Simulation summary

Q: What does CHGNet 0.3.0 (machine-learned potential) give for MnVAsP in P3m1 (at 6 GPa)?
A: The volume is 13.0 Å³/atom.

Q: What does rSCAN give for ZrTiO4 in P-4m2 (at 5 GPa)?
A: The volume is 10.3 Å³/atom.

Task: estimate the PBE result for Ba2RuSnO6 in P4/mmm.
Answer: volume 14.1 Å³/atom

Task: estimate the PBEsol result for AgH2N in I-4.
Answer: volume 10.9 Å³/atom